Relaxed structures from a DFT study of interstitial H near the interface of Al2O3 on Si(001)

They can include metastable forms and reference structures, such as a clean host or a free molecule. Learned potentials proposed many of the starting structures, and made any amorphous part.

A periodic cell (Al108H9O186Si208, charge -1), relaxed in HSE06:
511
Lattice="10.8885 10.8885 0 -10.8885 10.8885 0 0.0498 0.3116 31.9149" pbc="T T T"
O 1.422 4.236 0.068
O -6.876 7.078 0.111
O 4.024 7.108 0.11
O 1.429 15.119 0.074
Si 0.219 5.297 0.54
Si -5.787 5.925 0.541
Si 5.09 5.934 0.534
Si -4.888 10.426 0.507
Si 6.001 10.427 0.507
Si 0.224 16.179 0.543
Si -2.522 2.589 0.552
Si -2.517 13.467 0.554
Si -0.203 0.462 0.686
Si 2.538 3.191 0.721
Si -7.857 8.24 0.725
Si 3.024 8.253 0.726
Si -3.16 8.772 0.671
Si 7.729 8.771 0.666
Si -0.2 11.34 0.689
Si 2.546 14.071 0.721
Si 1.367 6.965 1.817
Si 6.79 6.978 1.849
Si -4.008 12.221 1.841
Si 6.871 12.227 1.842
Si 1.372 17.845 1.818
Si -1.341 4.175 1.888
Si -4.112 6.995 1.866
Si -1.414 9.724 1.91
Si 9.491 9.711 1.895
Si -1.336 15.057 1.889
Si 1.407 1.556 1.979
Si 4.094 4.358 1.977
Si -6.582 9.659 2.002
Si 4.301 9.674 2.005
Si 1.419 12.439 1.981
Si 4.1 15.229 1.983
Si -5.37 13.738 3.119
Si -2.7 5.607 3.174
Si 0.021 8.326 3.182
Si -8.054 11.04 3.215
Si 2.837 11.043 3.246
Si 5.515 13.73 3.157
Si -2.697 16.484 3.177
Si 0.035 19.212 3.186
Si -0.005 2.873 3.339
Si 2.693 5.663 3.32
Si -0.002 13.749 3.336
Si 2.708 16.548 3.318
Si -5.33 8.309 3.419
Si 5.533 8.271 3.383
Si -2.721 11.015 3.391
Si 8.204 11.035 3.359
Si -6.756 12.46 4.535
Si -4.042 15.1 4.546
Si -4.037 4.222 4.55
Si -1.354 6.982 4.573
Si -9.464 9.68 4.559
Si 1.413 9.675 4.559
Si 4.154 12.43 4.602
Si 1.378 15.141 4.65
Si -1.335 17.852 4.565
Si -1.327 1.509 4.694
Si 1.375 4.255 4.664
Si -6.781 6.967 4.669
Si 4.098 6.96 4.679
Si 6.878 9.646 4.71
Si -1.333 12.39 4.683
Si -4.109 9.749 4.811
Si 0.073 0.132 5.97
Si -2.698 2.901 5.989
Si 2.782 2.866 5.962
Si -5.398 5.569 5.953
Si 0.007 5.633 5.969
Si 5.488 5.562 5.953
Si -8.146 8.321 5.987
Si -2.68 8.324 5.991
Si 2.744 8.34 5.989
Si 0.066 11.018 5.968
Si 5.488 11.053 5.994
Si -2.683 13.79 5.984
Si 2.769 13.768 5.972
Si 0.017 16.509 5.981
Si -2.643 19.176 6.02
Si -5.606 11.256 6.189
H -6.61 12.245 7.133
Si 1.427 1.497 7.326
Si 4.139 4.217 7.32
Si -1.323 4.252 7.342
Si -4.028 6.926 7.327
Si 6.849 6.921 7.333
Si 1.396 6.965 7.343
Si -1.281 9.658 7.334
Si 4.113 9.689 7.346
Si 1.412 12.39 7.331
Si -1.328 15.144 7.342
Si 4.134 15.121 7.325
Si 1.391 17.856 7.344
Si -1.276 20.559 7.341
Si -6.796 9.628 7.375
Si -3.984 12.436 7.386
Si 6.85 12.413 7.356
Si 0.043 2.858 8.676
Si -2.674 5.594 8.711
Si 2.788 5.589 8.672
Si -5.395 8.282 8.692
Si 0.059 8.327 8.711
Si 5.488 8.308 8.685
Si -8.123 11.027 8.703
Si -2.624 11.033 8.693
Si 2.757 11.035 8.712
Si 8.242 11.038 8.689
Si -5.403 13.77 8.693
Si 0.035 13.755 8.686
Si 5.478 13.777 8.701
Si -2.68 16.482 8.722
Si 2.78 16.485 8.683
Si 0.06 19.221 8.721
Si 1.414 4.227 10.02
Si -1.316 6.983 10.05
Si -4.014 9.668 10.026
Si 6.875 9.668 10.033
Si -6.758 12.396 10.023
Si 4.125 12.402 10.038
Si 1.409 15.12 10.027
Si -1.319 17.874 10.049
Si -1.308 1.51 10.082
Si -4.036 4.234 10.064
Si -6.747 6.936 10.074
Si 4.141 6.94 10.061
Si -9.489 9.69 10.095
Si 1.399 9.679 10.092
Si -1.305 12.396 10.092
Si -4.047 15.123 10.067
Si -2.705 2.861 11.433
Si -5.349 5.608 11.446
Si 0.057 5.612 11.36
Si -8.124 8.299 11.417
Si -2.672 8.325 11.435
Si 2.77 8.296 11.416
Si 8.217 8.324 11.441
Si -5.36 11.067 11.357
Si 5.53 11.066 11.361
Si -8.131 13.732 11.38
Si 2.75 13.74 11.389
Si -2.706 13.755 11.433
Si -5.345 16.508 11.443
Si 0.052 16.505 11.365
Si 0.031 0.14 11.479
Si 0.041 11.033 11.48
Si -1.339 4.293 12.696
Si -6.695 9.686 12.664
Si 4.192 9.687 12.668
Si -6.721 15.07 12.685
Si 4.168 15.065 12.696
Si -1.34 15.181 12.699
Si 1.411 1.522 12.806
Si 1.389 6.934 12.774
Si -3.978 6.966 12.849
Si -1.36 9.685 12.846
Si -4.05 12.375 12.824
Si 1.414 12.409 12.815
Si 6.837 12.376 12.829
Si 1.39 17.824 12.777
Si 9.524 9.688 12.851
Si -3.981 17.858 12.854
Si 2.831 5.521 14.003
Si 2.829 16.409 14.007
Si -0.043 2.944 14.053
Si -5.356 8.422 14.099
Si 5.533 8.425 14.105
Si -8.02 10.992 14.053
Si 2.871 10.992 14.06
Si -0.042 13.835 14.056
Si -2.6 5.572 14.219
Si -0.003 8.277 14.158
Si -5.429 13.758 14.159
Si 5.458 13.754 14.167
Si -2.6 16.462 14.22
Si -0.004 19.167 14.16
Si -2.732 11.042 14.268
Si 8.154 11.041 14.274
Si -6.727 6.967 15.26
Si 4.16 6.967 15.259
Si 1.447 4.193 15.355
Si -9.435 9.668 15.354
Si 1.452 9.667 15.355
Si 1.448 15.081 15.359
Si -1.385 1.658 15.517
Si -6.78 12.369 15.547
Si -1.385 12.546 15.516
Si -4.042 15.087 15.523
Si 6.848 15.087 15.524
Si 4.109 12.367 15.554
Si -1.281 6.944 15.675
Si -4.112 9.689 15.705
Si 6.774 9.69 15.711
Si -1.282 17.833 15.677
Si -10.412 11.493 16.391
Si 0.476 11.493 16.393
Si -5.179 5.904 16.639
Si 5.708 5.904 16.639
Si 2.681 8.131 16.613
Si -8.726 13.177 16.555
Si 2.163 13.176 16.559
Si 2.681 19.02 16.612
Si 0.525 5.806 16.754
Si 0.525 16.695 16.755
Si -2.907 8.108 17.018
Si -2.926 13.618 17.039
Si 7.962 13.617 17.041
Si -2.907 18.995 17.021
Si -5.285 11.327 17.081
Si 5.603 11.326 17.087
O 1.576 7.017 17.151
O 1.577 17.906 17.15
O -4.03 6.918 17.28
O -4.031 17.805 17.281
O -3.915 12.275 17.504
O 6.973 12.275 17.507
H 0.17 0.317 17.823
H 4.934 5.345 17.763
O -7.3 8.713 17.801
O 3.588 8.713 17.802
H 0.168 11.203 17.824
H 4.937 16.234 17.765
O 2.178 2.361 18.22
O 0.44 5.047 18.206
O 2.179 13.248 18.224
O 0.441 15.936 18.207
O -2.366 8.758 18.389
O 8.522 8.756 18.392
O -2.601 3.345 18.473
O -2.601 14.234 18.472
O -5.685 11.271 18.719
O 5.203 11.271 18.724
Al 1.065 3.627 19.243
Al 1.065 14.516 19.244
O -9.402 10.035 19.295
O 1.487 10.035 19.295
Al -9.279 11.744 19.275
Al 1.61 11.744 19.277
Al -3.861 11.78 19.399
Al 7.028 11.779 19.403
Al -7.163 8.266 19.457
Al 3.726 8.266 19.458
O 2.5 4.668 19.606
O -5.465 7.606 19.625
O 5.424 7.607 19.624
O -2.104 11.496 19.604
O 8.784 11.495 19.606
O 2.499 15.556 19.608
O 0.345 2.053 19.683
O 0.345 12.941 19.683
Al 1.158 6.046 19.75
O -5.479 15.589 19.833
O 5.409 15.588 19.834
Al 1.158 16.934 19.751
O -2.972 5.609 19.865
Al -2.243 9.633 19.928
Al 8.646 9.632 19.93
O -2.971 16.497 19.865
O 2.242 7.475 20.003
O 2.242 18.363 20.004
Al -3.251 3.772 20.143
Al -4.632 6.149 20.055
O -0.2 7.202 20.098
Al -3.25 14.66 20.142
Al -4.632 17.038 20.053
O -0.2 18.09 20.099
O -3.979 10.166 20.306
O 6.91 10.165 20.309
O -4.305 13.184 20.311
O 6.584 13.184 20.314
Al 0.853 8.779 20.358
Al -6.442 11.107 20.4
Al 4.446 11.105 20.404
Al 0.853 19.668 20.359
O -7.987 11.948 20.491
O 2.9 11.947 20.495
Al -1.053 1.598 20.627
Al 3.903 4.424 20.586
O 0.277 4.674 20.573
Al -1.054 12.486 20.627
Al 3.903 15.312 20.587
O 0.276 15.562 20.573
Al -1.77 6.629 20.704
O -6.602 9.413 20.684
O 4.286 9.411 20.686
Al -1.769 17.517 20.705
O -0.725 9.619 20.812
O -0.725 20.507 20.813
Al -4.866 8.726 20.963
Al 6.022 8.724 20.965
O -2.814 8.103 21.083
O -2.814 18.991 21.085
O -1.818 3.127 21.159
O -1.818 14.015 21.158
O -6.751 13.918 21.635
O 4.137 13.918 21.637
O -4.77 6.597 21.802
O 6.118 6.599 21.801
O -5.655 11.619 21.913
O 5.234 11.619 21.916
O -0.272 0.924 22.04
O 3.414 5.491 22.016
O -0.273 11.812 22.039
O 3.414 16.379 22.017
Al -0.448 4.435 22.142
O 1.373 9.2 22.117
Al -8.072 12.786 22.053
Al 2.815 12.787 22.054
Al -5.031 13.384 22.062
Al 5.857 13.384 22.064
O -3.953 14.937 22.055
O 6.936 14.937 22.056
Al -0.447 15.322 22.143
O 1.373 20.087 22.117
O -1.799 5.688 22.231
O -1.799 16.576 22.232
O 1.535 3.108 22.38
O 1.534 13.998 22.38
Al -0.247 10.029 22.519
Al -0.247 20.918 22.52
O -4.674 9.136 22.73
O 6.214 9.136 22.732
Al 4.662 6.46 22.761
Al 4.663 17.348 22.762
Al -2.682 8.438 22.886
Al 8.208 8.438 22.887
Al -4.221 10.928 22.904
Al 6.668 10.928 22.906
O -3.52 12.554 22.906
O 7.369 12.554 22.907
Al -2.558 3.115 22.965
Al 2.178 4.636 22.98
Al -2.558 14.004 22.964
Al 2.178 15.525 22.98
Al -3.662 5.569 23.1
O 0.725 5.598 23.055
Al -3.661 16.457 23.099
O 0.725 16.486 23.055
O -0.893 8.297 23.184
O -2.541 10.21 23.25
O -0.893 19.186 23.185
O -6.903 7.96 23.258
O 3.986 7.96 23.258
O 8.348 10.21 23.25
O -8.712 11.768 23.322
O 2.175 11.769 23.323
O -0.812 3.163 23.433
Al -8.46 8.76 23.41
Al 2.428 8.76 23.409
O -0.813 14.05 23.433
Al 0.435 1.802 23.502
Al 0.434 12.689 23.503
Al 0.019 6.984 23.945
Al 0.02 17.873 23.946
O -3.233 7.145 23.958
O -5.59 13.614 23.971
O 5.299 13.614 23.972
O -5.397 16.45 23.995
O 5.491 16.45 23.996
O -3.233 18.033 23.958
O -0.144 10.819 24.241
O -0.143 21.706 24.242
O -2.921 4.346 24.304
Al -5.907 9.174 24.273
Al 4.982 9.174 24.274
O -2.921 15.234 24.304
O 2.993 4.133 24.438
O 2.994 15.02 24.437
O -5.159 10.823 24.49
O 5.73 10.823 24.492
O 1.47 7.832 24.573
O 1.47 18.72 24.574
O -7.687 9.748 24.719
O 3.202 9.749 24.718
Al -6.133 15.085 24.709
Al 4.755 15.085 24.71
Al -1.757 10.476 24.835
Al 9.132 10.475 24.835
Al -8.739 11.327 25.081
Al 2.149 11.327 25.081
Al -5.804 12.307 25.09
Al 5.084 12.307 25.091
O 1.054 2.051 25.284
O 1.054 12.94 25.285
O -0.62 6.145 25.356
O -0.62 17.034 25.357
Al -2.008 5.06 25.59
Al -3.488 7.677 25.647
Al 7.4 7.676 25.647
O -5.177 8.288 25.642
O 5.711 8.288 25.643
Al -2.007 15.948 25.59
O -2.333 9.04 25.694
O 8.555 9.039 25.693
O -7.435 12.453 25.683
O 3.453 12.454 25.686
Al 2.335 3.143 25.851
Al 2.334 14.033 25.852
Al 2.006 8.435 26.195
O -2.346 11.48 26.185
O 8.54 11.479 26.186
Al 2.007 19.324 26.196
O -3.157 6.096 26.438
O -9.442 10.22 26.439
O 1.445 10.219 26.437
O -3.156 16.984 26.438
O -6.385 15.224 26.484
O 4.503 15.224 26.485
O 1.859 4.89 26.585
O -5.01 12.893 26.57
O 5.877 12.894 26.571
O 1.859 15.78 26.582
O -1.013 4.218 26.809
O 3.475 7.431 26.755
O -1.011 15.106 26.808
O 3.476 18.319 26.756
Al 0.286 5.741 26.918
Al 0.287 16.629 26.918
Al 3.41 5.697 27.064
Al 3.409 16.585 27.066
O 0.806 7.516 27.176
Al -3.53 12.252 27.189
Al 7.357 12.252 27.19
O 0.806 18.405 27.177
Al -5.692 8.109 27.418
Al 5.196 8.109 27.417
Al -2.657 9.754 27.353
Al 8.23 9.754 27.351
O -3.633 8.282 27.663
O 7.257 8.282 27.664
Al -6.148 13.75 27.689
O -8.127 13.764 27.723
O 2.76 13.767 27.724
Al 4.739 13.751 27.689
Al -10.468 10.856 27.754
Al 0.42 10.857 27.752
O -0.947 9.722 27.938
O -0.948 20.612 27.936
Al -1.211 2.978 27.998
Al -1.209 13.866 27.997
Al -3.264 6.585 28.163
O -3.827 10.88 28.223
O 7.06 10.88 28.224
O -2.919 13.534 28.175
O 7.968 13.534 28.176
Al -3.263 17.473 28.163
O -0.268 1.518 28.332
O -5.225 6.539 28.259
O 5.663 6.538 28.255
O -0.266 12.407 28.331
O -6.187 9.424 28.378
O 4.701 9.422 28.38
O -1.445 6.888 28.527
Al -0.243 8.135 28.471
O -1.445 17.776 28.528
Al -0.245 19.024 28.47
O 0.517 5.23 28.679
O 0.519 16.119 28.679
Al 1.913 4.196 28.822
O 3.332 5.27 28.837
O -6.447 12.24 28.788
O 4.441 12.24 28.788
Al 1.914 15.085 28.829
O 3.332 16.159 28.84
O -9.082 10.949 28.941
O 1.807 10.949 28.938
Al -8.175 12.435 28.955
Al 2.712 12.435 28.954
O -5.27 14.667 28.958
O 5.615 14.668 28.958
Al -5.425 10.746 29.135
Al 5.462 10.746 29.135
O -2.917 5.224 29.284
O -2.917 16.114 29.285
Al 5.014 5.4 29.418
Al 5.013 16.29 29.423
Al -3.587 14.526 29.536
Al 7.298 14.528 29.535
Al -1.067 5.412 29.621
Al -1.066 16.3 29.621
O -0.98 3.516 29.678
O -0.978 14.404 29.676
O 1.65 2.71 29.866
O 0.566 8.61 29.86
O 1.651 13.597 29.869
O 0.557 19.505 29.862
Al -0.027 2.085 30.181
Al -0.027 12.973 30.183
Al -9.487 9.955 30.387
Al 1.401 9.956 30.385
O -5.176 10.906 30.848
O 5.711 10.907 30.85
O -10.484 11.339 31.041
O 0.403 11.336 31.039
O -5.369 16.466 31.034
O 5.528 16.457 31.039
O -0.596 6.012 31.17
H -2.682 8.702 31.206
H 8.203 8.706 31.2
O -3.339 14.058 31.157
O 7.538 14.059 31.157
O -0.59 16.895 31.172
O -8.282 9.6 31.512
O 2.605 9.617 31.515
H 3.387 13.75 31.545
H -7.507 13.756 31.547
O -1.107 1.998 31.877
O -1.089 12.892 31.882
